Calculated properties

* monoclinic ZrO2 (space group P21/c), C on O's site next to Sc on Zr's site, charge +1, spin 1, on the O site with 3 Zr at a mean 2.09 Å, about C1 symmetry, nucleus: Zr with 6 O at 2.10 to 2.23 Å and 1 C at 2.37 Å, 2.37 Å from the atom with the most spin: hybrid DFT (HSE06) (remark: the isotropic part is numerically unsure by about 3 MHz; the isotropic part lacks core polarization) ⁹¹Zr principal hyperfine coupling constant of smallest magnitude -29.1 MHz, ⁹¹Zr hyperfine interaction tensor eigenvalue of second-largest magnitude -30.6 MHz, A(⁹¹Zr) principal value (largest in magnitude) -47.9 MHz